Calculated properties

MgCdSnS3 [P3m1] | GGA-PBEsol | lowest Γ-point phonon frequency excluding acoustic modes (imaginary reported as negative): 67.31 cm-1
AtLaS [C2/m] | r2SCAN+D3(BJ) | V/N: 36.5 A^3/atom
Ba2TlSbO6 [I4/m], at 8 GPa | HSE | V/N: 14.0 A^3/atom
B2 AlRh [Pm-3m], +2% (111) biaxial strain | PBEsol+DMFT | largest long-lived d-shell local moment in the paramagnetic state: 0.022 μB | largest unscreened (instantaneous) d-shell local moment: 1.126 μB | ratio of the quasiparticle effective mass to the band mass: 1.076
RhAs [P63/mmc], on the lattice of RhSb | HISS | computed electronic band gap: 0.00 eV; vs measured: unstrained RhAs (B31, Pnma): band gap 0 eV (a metal, no gap)
Rb4AuI2Cl [P2/m] | PBEsol+D3 (remark: doubtful) | electron effective mass: 0.59 m_e
AlAs4In2Sc [R3m] | LDA | electron effective mass: 0.07 m_e
C2Sc3 [R-3m] | GGA-PBEsol | density of states within about 0.2 eV of the Fermi energy: 0.352 states/eV per atom | ħω_p (directional average): 1.911 eV | unscreened plasma energy in the basal plane: 2.332 eV | ω_p ∥ c: 0.283 eV | directionally averaged resistivity–mean free path product: 37.36 10⁻¹⁶ Ω m² | ρλ figure of merit for basal-plane transport: 25.13 10⁻¹⁶ Ω m²
HgMg4SSe4 [R3m] | GGA-PBEsol | reciprocal of the direction-averaged inverse hole effective mass: 0.285 m_e
FeHfIrZn [F-43m] | r²SCAN (remark: doubtful: the run may have ended in a false, metastable or unconverged electronic or spin state) | E_f: -0.33 eV per atom
AlSiTi [P-62m], keeping the ScAlSi lattice | LDA | density of states within about 0.2 eV of the Fermi energy: 0.881 states/eV per atom
CsKIn2Cl6 [R3] | r²SCAN | V/N: 32.4 A^3/atom